Calculated properties

Crystal & Symmetry & Case & Method & Remark & Result \\
\hline
pristine Ni(111) & - & C atom (in C5MoO5; bonded to O and Mo; one of 2 alike) of reacted Mo(CO)6 (split into C5MoO5 (on Ni) and CO (on Ni)), coverage 1.20 per nm² & r²SCAN ΔSCF on r²SCAN+rVV10 geometries & not checked against measurements; other products may be lower & C 1s core-level shift (work function of the adsorbate-free surface added) with respect to C bound to O and Mo in gaseous molybdenum hexacarbonyl -2.86 eV; initial-state part of the C 1s shift (relative to C bonded to O and Mo in gaseous hexacarbonylmolybdenum, after adding the adsorbate-free surface's work function) -0.21 eV; final-state (screening) part of the C 1s shift (relative to C bonded to O and Mo in gaseous hexacarbonylmolybdenum, after adding the adsorbate-free surface's work function) -2.65 eV \\
dangling bond of Ge3≡Ge• type near the Ge(001)/Al2O3 interface & - & 0.7 Å into the Ge from interface 1, the upper (001) face of Ge against Al2O3, total charge 0, reaction: Ge-H + H2O → Ge-OH + H2 & r²SCAN+rVV10 & one path at one site in one model; an end point may not be fully relaxed; the path dips below its start; not checked against measurements & energy of the final state relative to the initial state 0.15 eV \\
alpha-bismuth telluride & - & Bi-site Ca & r²SCAN+rVV10 with HSE06 band edges & this method missed its lab check & highest stable charge state 0.00 e; lowest stable defect charge state -1 e \\
rutile germanium dioxide & P42/mnm & Ge-site Rh, charge +1, spin 1, about D2h symmetry, nucleus: Ge with 6 O at 1.87 to 1.95 Å, 3.47 Å from the atom with the most spin, mean of 4 alike & HSE06 hybrid DFT & the isotropic part lacks core polarization & ⁷³Ge A-tensor principal component with the smallest absolute value 0.92 MHz; ⁷³Ge A-tensor principal component (second largest in magnitude) 0.99 MHz; ⁷³Ge principal hyperfine coupling constant (largest in magnitude) 1.01 MHz \\
oxygen atom at a regular site near the amorphous HfO2/amorphous InGaZnO4 interface & - & 5.6 Å into the amorphous HfO2 from interface 2, total charge +1, reaction: O-H → H on another O, sought towards the channel's middle & r²SCAN + harmonic transition-state theory & one path at one site in one model; only H's modes are counted; no tunnelling; not checked against measurements & hydrogen/deuterium rate ratio of the forward reaction at 125 °C 3.6; hydrogen/deuterium rate ratio of the forward reaction at 400 °C 2.3; reverse-rate isotope ratio, H over D, at T = 125 °C 3.3; reverse-rate isotope ratio, H over D, at T = 400 °C 2.2 \\
amorphous phase of In-Ga-Zn-O with 2:1:1 cation stoichiometry & - & metal atom (of those within 4 Å) whose 1s level changes most at interstitial H (charge +1) & HSE06 ΔSCF on r²SCAN geometries & not checked against measurements; a learned potential made the glass; some sites aren't minima in HSE06; some sites include a lasting rearrangement of the glass & 1σ spread of the Zn 2p core-level binding-energy shift over 7 sites where that atom is Zn 0.25 eV \\
reaction Rh(EtCp)(cod)* → Rh(cyclo[C(CHCH3)CHCHCHCH])(cod)* + H* on Rh(111) precovered with 5.7 CO per nm² & - & 1.57 nm² cell, cod: 1,5-cyclooctadiene & rev-vdW-DF2 & this method missed its lab check on clean surfaces' barriers; any barrier to entering the layer is left out & apparent activation barrier, referenced to the gas-phase reactant -2.26 eV \\
otherwise H-covered Ge(110) & - & reaction BCl3(g) → BCl2* + Cl* (dissociative adsorption) at two bonded surface atoms (bare Ge and bare Ge), 1.36 nm² cell & rev-vdW-DF2//r²SCAN+rVV10 & not checked against measurements & precursor-state adsorption energy before reaction (negative = bound) -0.32 eV; reaction energy ΔE, separated reactants → product -1.08 eV \\
gas-phase ligand metathesis Ta(N(CH3)2)5 + SiH2Cl2 ⟶ Ta(N(CH3)2)4Cl + SiH2ClN(CH3)2 & - & - & ωB97M-V//ωB97X-D3(BJ) & not checked against measurements & 298 K enthalpy of the transition structure for elementary step 2 of 2 on the singlet PES relative to infinitely separated reactants -22.7 kJ/mol \\
O interstitial defect in a low-density amorphous InGaZnO4 network (5.24 g cm⁻³) & - & mean over sites & r2SCAN meta-GGA & a learned potential made the glass; not checked against measurements; it may sooner change its charge at most sites; a lower hop is often missed & lowest single-hop barrier (charge 0, the O-O bond passes to another pair of O) 1.05 eV \\
cubic yttrium oxide & Ia-3 & oxygen divacancy, charge 0 & r2SCAN meta-GGA & leaves out electrons in basins with no nucleus & avg. Bader charge (2 O sites, 4.2 Å from defect center) -1.48 e; avg. Bader charge (2 O sites, 4.3 Å from defect center) -1.48 e; Bader effective charge of an individual Y atom at a distance of 5.4 Å from the defect center 2.19 e; avg. Bader charge (2 O sites, 5.9 Å from defect center) -1.46 e \\
α-alumina & R-3c & O-site Te, net spin 0 μB at charge +4 and 1 μB at charge +3 & DD-r²SCAN & it has rearranged away from the named sites; one charge is never the lowest (negative U); an unsure charge correction; such values missed their lab check & vertical PL energy, conduction band electron captured by the defect at q = +4 4.03 eV; vertical defect-to-conduction-band transition energy, initial charge +3 7.39 eV; vertical photoluminescence energy for hole capture at charge +3 2.76 eV; vertical excitation energy from the VBM to the defect level, initial charge state +4 6.12 eV \\
m-HfO2 in P21/c co-substituted on the anion sublattice by N (1.56%) and H (1.56%) & - & stress-free, Hf32O62NH cell & DFT (PBEsol) & not checked against measurements & short lattice constant of the pseudocubic cell 5.101 angstrom; middle pseudocubic lattice parameter 5.171 angstrom; longest pseudocubic axis 5.275 angstrom \\
a free-standing (101) film of 6 cation layers cut from tetragonal (P42/nmc) Hf0.5Zr0.5O2 & - & indexed on a 3.6 × 3.6 × 5.2 Å cell, Hf and Zr in alternate planes, with 2 H2O taken up on each face, doped with 1 Ti for Hf per 45 Å² cell, dopants in the outermost cation layer at the face with the higher vacuum level before doping & r²SCAN+rVV10 & not checked against measurements; sensitive to the arrangement of H & change with doping in E_vac(high) − E_vac(low), with high and low denoting the faces as ranked before doping -0.10 eV \\
Cl-covered Si(001)-2×1 & - & band of the Ge-Si stretch of Si bonded to three Cl and Ge (mixed with the symmetric Si-Cl stretch of Cl bonded to Si; skeletal bend at Si bonded to three Cl and Ge; one mode per cell) at the reacting site after the step SiCl2(g) + Cl* → SiCl3* (at a surface Ge atom next to Ge), 2.4 nm² cell & DFT (PBEsol) & the product may have lower forms & vibrational frequency in the harmonic approximation 314 1/cm \\
cristobalite-like GeSe2 & I-42d & Ag on Ge's site & DD-RSH-CAM & this charge state isn't settled & Ag–Se nearest-neighbour bond length for charge -3 2.64 angstrom; Ag dopant offset from the lattice site at q = -3 0.02 angstrom \\